First-principles data

1. amorphous InGaZnO4 surface with 6.9 OH nm⁻², etch step *In + *OH + HF(g) → *In-F + H2O(g) (HF turning OH into H2O, with its F going to In), 1.16 nm² surface cell: ωB97M-V//r2SCAN+rVV10 (remark: not checked against measurements; a higher saddle may lie on the way; one patch of a glass that a learned potential made; the saddle covers only a later part of the step; the saddle covers only part of the step; the surface is metastable, as it has a lower form) reverse barrier (from the adsorbed products) 0.13 eV
2. gaseous InS, name: indium monosulfide: r2SCAN-D4//ωB97X-D3(BJ) (remark: not checked against measurements) vertical ionization energy 8.79 eV, adiabatic ionization energy 8.56 eV, vertical electron affinity 2.57 eV, adiabatic electron affinity 2.59 eV, anion vertical detachment energy 2.59 eV
3. atomic O adsorbed on Ru(0001) precovered with 9.8 CO per nm², 1.02 nm² cell: rev-vdW-DF2 (remark: this method missed its lab check on clean surfaces) formation energy (against H2O(g) and H2(g)) -0.13 eV, change in adsorption energy from the clean surface (positive if weaker) 0.50 eV
4. zincblende Si0.5Ge0.5 [F-43m], (V_Ge + Sb_Si) complex, ordered-alloy cell, N↑ − N↓ equivalent to 0 μB with defect charge -1 and 1 μB with defect charge -2: HISS (remark: it has rearranged away from the named sites; the same atoms are lower as another defect; a lower electronic state was found; such values missed their lab check) relaxation energy (charge -1, from the geometry of charge -2) 0.03 eV, relaxation energy (charge -2, from the geometry of charge -1) 0.37 eV
5. an O vacancy near the interface of SiO2 on 4H-SiC(1-100), 2.6 Å into the amorphous SiO2 from interface 2, at a site bonded to 2 Si: HSE06 (remark: one site in one model) net spin moment (charge state 0) 0.00 μB, shortest distance across the vacancy, Si-Si (charge state 0) 2.48 Å
6. polar orthorhombic (Pca21) Hf0.5Zr0.5O2 with Co on 6.25% of the cation sites and compensating vacancies on 3.12% of the O sites, stress-free, one quasi-random Hf15Zr15Co2O62 cell, lowest unconstrained path found for polarization reversal in 32 formula units: HSE06 on r2SCAN+rVV10 geometries computed band gap (at the transition state) 4.41 eV
7. O vacancy near the interface of orthorhombic Hf0.5Zr0.5O2(100) on amorphous SiO2, 1.8 Å into the orthorhombic Hf0.5Zr0.5O2 from interface 1, at a site bonded to 2 Hf + 1 Zr, Fermi level at the VBM of orthorhombic Hf0.5Zr0.5O2, against O2 molecules: HSE06 (remark: one site in one model; the defect moves or rebonds away from this site; not checked against measurements) formation energy (charge +2) -3.50 eV
8. Ta2AlC [P63/mmc], interstitial H, most stable site, H next to 3 Al and 2 Ta: r2SCAN Bader charge of H -0.86 e, Bader volume of H 7.1 Å³
9. alpha-beryllium oxide, Li_Be center, best-case growth conditions for incorporation, μ_Li = -2.45 eV and μ_Be = -4.85 eV with the elemental standard states as zero: r2SCAN with HSE06 band edges + a polaron self-interaction correction (remark: not checked against measurements) formation energy with Fermi level at valence band top (charge 0) 1.69 eV
10. the reaction AlH3Br* → AlH3* + Br* on Al-terminated γ-TiAl(110): rev-vdW-DF2 Al-Br distance in the transition state (breaking bond) 2.93 Å, magnitude of the transition state's imaginary frequency (rigid slab) 53 cm-1, net Bader charge on the adsorbate in the transition state -1.91 e, zero-point correction to the forward barrier -0.03 eV
11. tantalum disilicide [P6_222], Zr substituting for Ta at the (0001) stacking fault, 1/6[2-1-10] translation across the fault plane: r2SCAN Bader charge of Zr (on the site nearest the fault plane) 1.33 e, distance from Zr to its nearest atom (on the site nearest the fault plane) 2.674 Å, Bader charge of Zr (far from the fault) 1.32 e, distance from Zr to its nearest atom (far from the fault) 2.641 Å, relaxation volume (far from the fault) 5.5 Å³
12. an isolated pair of neutral Sc and I atoms, lowest electronic state found, the interaction energy over the bare nuclei's repulsion: scalar-relativistic r2SCAN (remark: not checked against measurements) screening function (0.6 Å apart) 0.0396, screening function (0.7 Å apart) 0.0274, screening function (0.8 Å apart) 0.0200, screening function (0.9 Å apart) 0.0150, screening function (1 Å apart) 0.0114, screening function (1.1 Å apart) 0.00856
13. reaction of the HF2⁻ anion with Si(OSiH3)3–OSiH3 (model compound for SiO2) that cleaves the Si–O linkage in water, 1 M etchant, 3 more waters treated explicitly, associative channel: LC-ωPBE-D3(BJ)/SMD//B3LYP-D4 (remark: this method missed its lab check; the change with temperature is unreliable) log10 of the Eyring rate per bond in s⁻¹ (80 °C, 1 mol/L of etchant) 1.8
14. bixbyite indium(III) oxide, Zn_In center, charge +1, spin 1, on the In site with 6 O at a mean 2.19 Å, about C2 symmetry, nucleus: O with 4 In at 2.14 to 2.29 Å, 2.66 Å from the atom with the most spin, mean of 2 alike: HSE06 (remark: a lower, rearranged state exists) net p spin on the atom (in its PAW sphere) 0.088 electrons
15. gallium nitride [P6_3mc], boron on a gallium site at an I2-type (0001) stacking fault, defect charge of 0: HSE06 on r2SCAN geometries (remark: not checked against measurements) segregation energy (on the site nearest the fault plane, negative if bound) 0.004 eV, segregation energy (on the lowest site near the fault, negative if bound) -0.010 eV
16. a single Cu adatom on one layer of pseudomorphic Au on W(110): transition-state theory on PBEsol with r2SCAN+rVV10's prefactor (remark: not checked against measurements; the added element's arrangement is assumed; the prefactor is assumed, and may be tenfold off) rate per path of exchange with a surface atom (25 °C) 0.021 s⁻¹, rate per path of exchange with a surface atom (100 °C) 14 s⁻¹, rate per path of exchange with a surface atom (250 °C) 22000 s⁻¹, rate per path of exchange with a surface atom (400 °C) 1.3e+06 s⁻¹
17. the reaction CH* + O* → OH* + C* on Rh(111): rev-vdW-DF2 C-H distance in the transition state (breaking bond) 1.35 Å, H-O distance in the transition state (forming bond) 1.33 Å, magnitude of the transition state's imaginary frequency (rigid slab) 1653 cm-1, net Bader charge on the adsorbate in the transition state -0.92 e, zero-point correction to the forward barrier -0.13 eV
18. bare TiN(100), Cl atom (bonded to Ti of the surface) of reacted Si(nPr)Cl3 (split into C3H7Cl2Si (on Ti) and Cl (on Ti)), coverage 0.86 per nm²: r2SCAN on r2SCAN+rVV10 geometries (remark: other products may be lower) Bader charge of Cl (ground state) -0.70 e, Bader charge of Cl (with the core hole, counting its charge) -0.02 e, adsorbate's gain of Bader electrons with the core hole (which overstates the charge transfer) 0.42
19. the reactant complex of the gas-phase protolysis Ir(acac)(cod) + N2H4 → Ir(NH2NH)(cod) + Hacac, singlet; Hacac: acetylacetone (enol), acac: acetylacetonate, cod: 1,5-cyclooctadiene: PBE0-D3(BJ)//ωB97X-D3(BJ) (remark: not checked against measurements) enthalpy at 298 K relative to the separated reactants -17.3 kJ/mol
20. monoclinic zirconium dioxide [P2_1/c], W_Zr center, total magnetization (μB): 1 for q = +1, 2 for q = 0: DD-r2SCAN (remark: such values missed their lab check) vertical emission energy if radiative (electron capture at charge +1) 1.21 eV, vertical photoionization energy (electron release from charge 0) 3.21 eV
21. amorphous ternary oxide containing indium and zinc in a mole ratio of 1 to 1, O atom (of a hydroxyl; neighbours In at 2.12 Å (which has 5 O), In at 2.18 Å (5 O); H at 0.978 Å; 0.98 Å from the defect) at an O vacancy holding two H (charge +2; as one H on metal and a hydroxyl; the missing O was bonded to 3 In and 1 Zn; nearest metals Zn at 1.9 Å, In at 2.2 Å, In at 2.2 Å, In at 2.7 Å and Zn at 3.3 Å): r2SCAN (remark: such values missed their lab check; a learned potential made the glass; the structure isn't a minimum in HSE06; the sign means little, as η is near 1) quadrupole coupling C_Q of ¹⁷O -5.57 MHz, field-gradient asymmetry η 0.86
22. antipolar orthorhombic (Pbca) Hf0.5Zr0.5O2 doped with 6.25 cat.% Ce, -3% biaxial strain relative to the polar phase's (111) plane, lowest-energy orientation for this phase, one Hf15Zr15Ce2O64 SQS cell: r2SCAN (remark: not checked against measurements) shortest edge of the pseudocubic cell 5.010 Å, middle edge of the pseudocubic cell 5.052 Å, longest edge of the pseudocubic cell 5.209 Å
23. titanium disilicide [Fddd], C54, lattice parameters b < a < c, under purely uniaxial tensile stress in the [011] direction: r2SCAN (remark: past the first instability in r2SCAN) transverse strain (perpendicular to the load and to [100], at 12.5% tensile strain) -3.3 %, transverse strain (perpendicular to the load and to [100], at 15% tensile strain) -3.8 %, transverse strain (perpendicular to the load and to [100], at 17.5% tensile strain) -4.4 %, transverse strain (perpendicular to the load and to [100], at 20% tensile strain) -4.9 %
24. amorphous phase of In-Ga-Zn-O with 2:1:2 cation stoichiometry, O atom (bonded to 2 In, 1 Ga and 1 Zn; 2.90 Å from the defect) at an O vacancy holding one H (charge +1; as H on metal; the missing O was bonded to 3 In and 1 Ga; nearest metals Ga at 1.8 Å, In at 2.4 Å, In at 2.5 Å, In at 2.5 Å and Ga at 3.6 Å): r2SCAN (remark: such values missed their lab check; a learned potential made the glass) quadrupole coupling C_Q of ¹⁷O 2.89 MHz, field-gradient asymmetry η 0.44
25. Ga/Ta co-substituted Pca2₁ ZrO2 (Ga on 6.25% of cation sites, Ta on 6.25% of cation sites), cell and ions relaxed to zero stress, single Zr28Ga2Ta2O64 SQS cell: LDA (remark: not checked against measurements) lattice constant a 5.210 Å, lattice constant b 4.988 Å, lattice constant c 5.013 Å
26. C2H6* → 2 CH3* step on a slab of RuSi(110) (CsCl prototype) terminated by Ru/Si: rev-vdW-DF2 C-C distance in the transition state (breaking bond) 1.96 Å, magnitude of the transition state's imaginary frequency (rigid slab) 533 cm-1, net Bader charge on the adsorbate in the transition state -0.13 e, zero-point correction to the forward barrier -0.11 eV
27. N atom transfer from adsorbed (CH3)3CN to the Si-terminated (112) surface of tetragonal WSi2, leaving CH3C(CH3)CH3*: harmonic transition-state theory on rev-vdW-DF2 (remark: this method missed its lab check on barriers; the saddle is mainly another motion than the bond's breaking) log10 of the forward rate constant in s⁻¹ (200 °C) -0.2, log10 of the forward rate constant in s⁻¹ (300 °C) 2.4, log10 of the forward rate constant in s⁻¹ (400 °C) 4.2, log10 of the backward rate constant in s⁻¹ (300 °C, per site at unit coverages) -4.4
28. the gas-phase reaction [MoF5]2 → 2 MoF5: a collision-limit estimate on ωB97M-V//PBE0-D3(BJ) (remark: not checked against measurements; a ground state's spin is unsure) log10 of an upper bound on the high-pressure rate constant in s⁻¹ (200 °C) 7.0, log10 of an upper bound on the high-pressure rate constant in s⁻¹ (300 °C) 9.3, log10 of an upper bound on the high-pressure rate constant in s⁻¹ (400 °C) 10.8
29. amorphous In-Ga-Zn oxide (In:Ga:Zn = 3:1:2), In atom (with a share of the trapped electrons; neighbours O at 2.10, 2.24 and 2.34 Å; nearest metal Zn at 2.96 Å; 3.68 Å from the defect) at interstitial H (charge -1; as a hydroxyl; nearest metals Zn at 2.4 Å, Zn at 2.4 Å, In at 2.6 Å, In at 2.7 Å and In at 2.9 Å): LAK ΔSCF on r2SCAN geometries (remark: not checked against measurements; a learned potential made the glass; the structure isn't a minimum in HSE06; it may ionize in a larger cell; metals trap two of the electrons, and in HSE06 such forms are almost never as stable as charge +1; includes a lasting rearrangement of the glass; without the cell's charged background, about 0.2 eV higher per unit of positive charge) core-level In 3d binding-energy shift (relative to its element's mean in the defect-free film) -0.28 eV
30. stack of α-In2Se3-type Ga2Se3 (fourfold side up), α-In2Se3-type Ga2Se3 (fourfold side down) and α-In2Se3-type Ga2Se3 (fourfold side down) (bottom to top) in AcBbA BcCaB CaAbC stacking, anion positions in capital letters, lowest atomic plane first: optB86b-vdW (remark: not checked against measurements; rough, as the gap is nearly or fully closed) mean electrostatic potential at layer 2's atoms minus layer 1's (from the bottom) 84.4 mV, mean electrostatic potential at layer 3's atoms minus layer 2's (from the bottom) -833.5 mV
31. OH-terminated Cu2O(100) (5.6 bridging groups per nm², a model for native Cu oxide) relative to OH-terminated amorphous SiO2 (4.1 groups per nm²), initial uptake of tricarbonyl(trimethylenemethane)ruthenium after the inhibitor butanethiol (100 Pa; a layer with a one-molecule gap in each cell wherever it stays), precursor pressure of 10 Pa: transition-state theory on optB88-vdW//r2SCAN+rVV10 (no better than guessing on published processes) (remark: r2SCAN+rVV10 missed its lab check on sticking probabilities; first steps on ideal surfaces, not a film's selectivity; one patch of a glass that a learned potential made; the limits are for a further step that takes 1 s or no time; the reference surface relaxed to a lower form; the slab has a lower form; this approach missed its lab check on selectivity; uptake on oxidised Cu may be too low) lower limit of log10 of the uptake rate on oxidised Cu over that on SiO2 (250 °C) -33.3, lower limit of log10 of the uptake rate on oxidised Cu over that on SiO2 (350 °C) -27.9, upper limit of log10 of the uptake rate on oxidised Cu over that on SiO2 (250 °C) -31.0, upper limit of log10 of the uptake rate on oxidised Cu over that on SiO2 (350 °C) -23.9
32. product complex for SiCl3(CH2CH2CH3) + Si(OH)(OSiH3)3 → SiCl2(OH)(CH2CH2CH3) + SiCl(OSiH3)3 in the gas phase, singlet; second reactant: a molecular model of a lone silanol; surface modeled: silica: PBE0-D3(BJ)//ωB97X-D3(BJ) (remark: not checked against measurements) enthalpy at 298 K relative to the separated reactants -34.3 kJ/mol